Computed values

1. NbNi3 [Pmmn]: AM05 calculated energy gap 0.00 eV